Calculations on an O atom (of a hydroxyl; neighbours Zn at 2.04 Å (which has 4 O), Zn at 2.14 Å (5 O), In at 2.21 Å (6 O); H at 1.015 Å; 1.01 Å from the defect) at interstitial H (charge -1; as a hydroxyl; nearest metals Zn at 2.3 Å, Zn at 2.5 Å, Zn at 2.7 Å, In at 2.7 Å and In at 2.7 Å) in amorphous In-Zn oxide (In:Zn = 1:3) with HSE06 on r2SCAN geometries (remark: such values missed their lab check; a learned potential made the glass; it may ionize in a larger cell; metals trap two of the electrons, and in HSE06 such forms are almost never as stable as charge +1) yield a ¹⁷O C_Q of -2.94 MHz and an EFG tensor asymmetry of 0.52.
With PBE0-D3(BJ)/SMD//B3LYP-D4, we obtain for the Si-N cleavage reaction in silicon nitride wet etching by aqueous HF$_2$⁻ (model cluster Si(NH$_2$)$_3$-NH$_2$) (explicit solvation by 4 further H2O, 1 mol dm⁻³ etchant, by an associative mechanism) (remark: this method missed its lab check; ωB97M-V's Si-N barriers are far below those from measured etch rates) a Gibbs free energy of activation ΔG‡ at 25 °C for the greatest climb from the reactants or any previously reached minimum of 31.4 kJ mol⁻¹ and a log10(k$_{Eyring}$/s⁻¹) per bond at 25 °C with 1 mol/L etchant of 7.3.
Calculations on Be on B's site next to Si on B's site in h-BN [P63/mmc] (at the measured lattice, charge 0, atom: N with 1 B at 1.40 Å, 1 Be at 1.56 Å and 1 Si at 1.62 Å, 1.6 Å from the defect) with HSE06 ΔSCF on r2SCAN geometries (remark: such values missed their lab check) yield a N 1s XPS chemical shift relative to the defect-free host of -1.40 eV.
Calculations on a single W adatom on the Cu_0.75Mo_0.25 top layer of Cu(111) with PBEsol (remark: not checked against measurements; the adatom is metastable, as it's lower once it enters or rearranges the surface; it may sink or react before it hops; the adatom is partly embedded, or the surface buckles under it; the added element's arrangement is assumed) yield a minimum activation energy for surface diffusion by hopping of 0.238 eV and an energy barrier for the exchange mechanism with a surface atom of 0.666 eV.
Calculations on the reaction Si-O + H2 → Si-H + H-O of one molecule with one Si-O bond in reduced-density amorphous SiO$_2$ (one bond chosen for product stability, 1.64 Å long, coordination 4 O at the attacked Si and 2 Si at the leaving O, angle at that O 134°) with transition-state theory on r2SCAN+rVV10 (remark: not checked against measurements; the glass is a bond-switching model; no tunnelling or back reaction) yield a log₁₀(k$_0$/s⁻¹) at 25 °C, with the zero-point term absorbed into the prefactor k$_0$ of 9.7, a log10 of the first-order rate constant in s⁻¹ at 400 °C for a molecule adjacent to the bond of -8.3, a reaction rate per bond at 400 °C in equilibrium with a gas reservoir at 1 bar (log10 of the value in s⁻¹) of -11.1, a log₁₀(k$_0$/s⁻¹) at 400 °C, with the zero-point term absorbed into the prefactor k$_0$ of 9.7, a log10 of the first-order rate constant in s⁻¹ at 900 °C for a molecule adjacent to the bond of -0.8 and a reaction rate per bond at 900 °C in equilibrium with a gas reservoir at 1 bar (log10 of the value in s⁻¹) of -3.6.
Calculations on an O atom (bonded to 3 In; to 4 In without the defect; 2.35 Å from the defect) at an O vacancy (charge +2; the missing O was bonded to 3 In; nearest metals In at 2.0 Å, In at 2.5 Å, In at 3.4 Å, In at 3.5 Å and In at 3.7 Å) in a-InZnO (In:Zn = 2:1) with r2SCAN (remark: not checked against measurements; a learned potential made the glass; without the cell's charged background, about 0.2 eV higher per unit of positive charge; with the core hole its sign may differ) yield an initial-state chemical shift of the O 1s binding energy from its mean in the defect-free film of 0.35 eV and an initial-state O 1s core-level shift (CLS) from the same atom's binding energy in the pristine structure of 0.05 eV.
With PBEsol on HSE06 geometries, we obtain for the vacancy–Hf complex (V$_{\mathrm{Al}}$–Hf$_{\mathrm{Al}}$) in theta-alumina (charge +1, spin 3/2, on the Al site with 4 O at a mean 1.77 Å and the Al site with 4 O at a mean 1.77 Å, about Cs symmetry, nucleus: Al with 6 O at 1.87 to 2.00 Å, 1.89 Å from the atom with the most spin, mean of 2 alike) (remark: the ground state is unsure) an e²qQ/h of ²⁷Al of 3.47 MHz and a Voronoi spin population of the atom of -0.005 electrons.
Calculations on one impact of a neutral 15 eV Ar atom on WS$_2$ monolayer (perpendicular impact 0.1 Å from the topmost atom (S), trajectory 0.10 Å from S at the top and 1.73 Å from W at −1.6 Å relative to the top, substrate T = 0 K) with r2SCAN molecular dynamics (remark: not checked against measurements; one trajectory, not a mean) yield a number of broken bonds remaining in the slab of 0.00.
Calculations on single Nb atom on S-deficient freestanding monolayer 1T-SnS$_2$, with a closest pair of S atoms removed from the top and bottom surfaces (in its adsorbed configuration) with r2SCAN+rVV10 (remark: this method missed its lab check) yield a magnitude of z relative to the sheet midplane of 1.36 Å.
With PBEsol ΔSCF on r2SCAN geometries, we obtain for the Sc–F complex (Sc$_{\mathrm{Zr}}$–F$_{\mathrm{O}}$) in m-zirconia (charge 0, on the O site with 3 Zr at 2.05 to 2.16 Å, atom: F with 2 Zr at 2.16 to 2.28 Å, 1 Sc at 2.18 Å and 4 O at 2.53 to 2.77 Å, part of the defect) (remark: such values missed their lab check, which had only other elements) a ΔE$_B$(F 1s) relative to F_O (q = +1) of -0.46 eV.
With r2SCAN, we obtain for Ga on Hf's site near the interface of amorphous HfO2 on amorphous InGaZn4O7 (2.1 Å into the amorphous HfO2 from interface 2, at a site bonded to 8 O) (remark: one site in one model; a metastable level in HSE06; involves a charge at which the stack's own anions bond to each other; the same calculation in HSE06 missed its lab check) a defect level (+1/0) above E$_V$ of a-InGaZn$_4$O$_7$ of 1.26 eV.
Calculations on the P–Ge complex (P$_{\mathrm{Si}}$–Ge$_{\mathrm{Si}}$) in β-silicon nitride (spin-polarized, total moment 1 μB at charge state -2 and 0 μB at charge state -3) with DD-r2SCAN (remark: it has rearranged away from the named sites; one charge is never the lowest (negative U); the pair isn't bound at some charges; such values missed their lab check) yield an energy released on relaxing charge state -2 from the equilibrium geometry of charge state -3 to its own of 1.40 eV, a Huang–Rhys S of the final charge state -2 after a vertical transition at the geometry of charge state -3 of 28, a ħΩ (charge -2, -2/-3 configuration coordinate) of 45 meV, an energy released on relaxing charge state -3 from the equilibrium geometry of charge state -2 to its own of 1.34 eV, a Huang–Rhys S of the final charge state -3 after a vertical transition at the geometry of charge state -2 of 23 and a ħΩ (charge -3, -2/-3 configuration coordinate) of 53 meV.